First-principles data

tungsten disulphide (P-6m2), P<sub>S</sub>, 2h (1/3, 2/3, z) site with z = 0.08 by r²SCAN+rVV10 with HSE06 band edges → acceptor level (0/-1) above E<sub>v</sub> 0.12 eV, acceptor level (0/-1) below E<sub>c</sub> 1.56 eV
Ca<sub>2</sub>Sb<sub>2</sub>O<sub>2</sub>Se<sub>3</sub>(100) (C2/m), terminated by a half-occupied layer of Se, with Ca beneath by DFT (r2SCAN) → average surface stress (f<sub>xx</sub> + f<sub>yy</sub>)/2 (positive in tension) 0.0 N/m
Ba<sub>2</sub>ZnSe<sub>3</sub>(100) (Pnma), terminated by a half-occupied layer of Ba, with Se beneath, from the bulk band edges by r²SCAN+rVV10 → E<sub>vac</sub> − E<sub>VBM</sub> 4.64 eV
L12 scandium trialuminide, dilute Au impurity by DFT (r2SCAN) (remark: it replaces Al) → heat of solution ΔH<sub>sol</sub> at the solubility limit 0.05 eV, volume change of the host lattice 0.9 Å³ per solute atom
orthorhombic calcium hafnate(001) (Pnma), terminated by 2 O, with O beneath, from the bulk band edges by DFT (r2SCAN) → CBM depth below vacuum 1.33 eV
LiAsSe<sub>2</sub> (Cc), H<sub>i</sub>, at the chemical potential limit most favorable to the defect by r²SCAN with HSE06 band edges → formation energy with the Fermi level at midgap 1.04 eV
RbLiHfS<sub>3</sub> (Cmcm), Vac<sub>S</sub>, Wyckoff position 8f (0, 0.38, 0.54), at the chemical potential limit most favorable to the defect by r²SCAN with HSE06 band edges (remark: further charges may be stable) → formation energy with the Fermi level at midgap 0.02 eV
C<sub>6</sub>H<sub>8</sub>MnO<sub>4</sub>S<sub>2</sub> (P2<sub>1</sub>2<sub>1</sub>2) by hybrid DFT (HSE06) → calculated E<sub>g</sub> (1L) 3.92 eV